PBEsol on HSE06 geometries gives a beryllium–scandium defect pair (Be_Al–Sc_Al) in wurtzite aluminum nitride (charge 0, spin 1/2, about C1 symmetry, nucleus: Sc with 4 N at 2.04 to 2.08 Å, part of the defect, 3.78 Å from the atom with the most spin) (remark: not checked against measurements) a nuclear quadrupole coupling constant of ⁴⁵Sc of -10.8 MHz. HSE06 predicts that a scandium–vacancy defect pair (Sc_Mg–V_Mg) in MgO (magnesia) (Fm-3m, cubic) (charge +1, spin 1, about C2v symmetry, nucleus: Sc with 6 O at 2.04 to 2.18 Å, part of the defect, 4.6 Å from the atom with the most spin) (remark: not checked against measurements; HSE06, which gave the structure, may spread the hole too far) has a nuclear quadrupole coupling constant of ⁴⁵Sc of 7.58 MHz and a quadrupole asymmetry parameter of 0.78. r2SCAN on HSE06 geometries predicts that Sc on Si's site next to interstitial F in 4H-SiC (P63mc) (4H polytype, charge +1, spin 1/2, on the quasi-cubic site of Si, about Cs symmetry, nucleus: Sc with 1 F at 1.88 Å, 4 C at 2.06 to 2.20 Å and 3 Si at 2.60 Å, part of the defect, 2.17 Å from the atom with the most spin) (remark: not checked against measurements) has a nuclear quadrupole coupling constant of ⁴⁵Sc of -23.3 MHz. r2SCAN on HSE06 geometries gives a nitrogen–scandium defect pair (N_O–Sc_Hf) in monoclinic hafnia (P2_1/c, monoclinic) (charge -1, spin 1/2, on the O site with 4 Hf at a mean 2.20 Å, about C1 symmetry, nucleus: Sc with 6 O at 2.02 to 2.24 Å and 1 N at 2.53 Å, part of the defect, 2.53 Å from the atom with the most spin) (remark: not checked against measurements; this charge is never the stable one) a nuclear quadrupole coupling constant of ⁴⁵Sc of -12.2 MHz. r2SCAN on HSE06 geometries gives a nitrogen–scandium defect pair (N_O–Sc_Zr) in monoclinic zirconium dioxide (P2_1/c, monoclinic) (charge +1, spin 1/2, on the O site with 3 Zr at a mean 2.09 Å, about C1 symmetry, nucleus: Sc with 6 O at 2.06 to 2.27 Å and 1 N at 2.13 Å, part of the defect, 2.13 Å from the atom with the most spin) (remark: not checked against measurements) a nuclear quadrupole coupling constant of ⁴⁵Sc of 22.4 MHz.